{"formula": "NiAs-type MgTe(10-10) surface", "case": "film thickness 11.0 Å", "xc": "DFT (PBE)", "VBM depth below vacuum [eV]": 5.67}
{"formula": "In2GaAl3N6", "sg": "P3m1", "case": "Ge substituting for N (site 6 of 6), 1 in 18", "xc": "r²SCAN+D3(BJ)-ATM", "total magnetic moment per cell [Bohr magnetons]": 1, "largest local spin magnetic moment μ_spin [Bohr magnetons]": 0.209}
{"formula": "In2Sc3N5", "sg": "No. 12", "xc": "DFT (PBE)", "a-axis lattice constant [angstrom]": 10.75, "b lattice parameter [angstrom]": 3.249, "lattice constant c [angstrom]": 7.911}
{"formula": "alpha-Nb2C", "sg": "No. 62", "xc": "DFT (PBEsol)", "density of states within about 0.4 eV of the Fermi energy [states/eV per atom]": 0.444}